{"formula": "RaCr₂O₆", "sg": "Cmcm, #63", "xc": "r2SCAN+U", "remark": "without scattering by spins", "lattice thermal conductivity along the a axis at 300 K from the Boltzmann transport equation with r2SCAN+U [W/(m·K)]": 1.20, "lattice thermal conductivity along the b axis at 300 K (BTE, r2SCAN+U) [W/(m·K)]": 1.49, "phonon thermal conductivity in the c direction at 300 K from the BTE with r2SCAN+U force constants [W/(m·K)]": 4.63, "largest principal value of the r2SCAN+U BTE lattice thermal conductivity tensor at 300 K [W/(m·K)]": 4.63, "κl,avg (300 K, isotopically pure, BTE, r²SCAN+U) [W/(m·K)]": 2.47}
{"formula": "Gd₂SnI₂", "sg": "P-3m1, #164", "xc": "r2SCAN+rVV10", "remark": "without scattering by spins", "κ_lat along the a axis at 300 K from the phonon Boltzmann equation in r2SCAN [W/(m·K)]": 5.01, "lattice contribution to the thermal conductivity along b at 300 K (Boltzmann transport, r2SCAN meta-GGA) [W/(m·K)]": 5.01, "c-axis lattice thermal conductivity at 300 K from the Boltzmann transport equation with r2SCAN [W/(m·K)]": 0.70, "isotopically pure average lattice thermal conductivity at 300 K (r2SCAN, BTE) [W/(m·K)]": 3.61, "lattice thermal conductivity along the most conductive direction at 300 K (dispersion-corrected r2SCAN) [W/(m·K)]": 5.0}
{"formula": "ScAl₇N₈", "sg": "Cm, #8", "case": "(023) face", "xc": "DFT-r2SCAN", "surface energy per unit area [J/m²]": 2.19}
{"formula": "calcite-type indium borate", "xc": "strained cells' levels (r2SCAN, without spin-orbit coupling)", "electron deformation potential [eV]": 9.5}